Calculated properties

When VO3 (threefold site) adjacent to Nb and Mg in HfO2 with Δμ(O) = −1 eV is calculated with VASP (PBEsol, Makov-Payne), the trap depth of the first electron is 1.43 eV, the optical ionization energy of the first trapped electron is 2.30 eV, the correlation energy U of the defect center is 0.453 eV and the binding energy (BE) is 1.64 eV.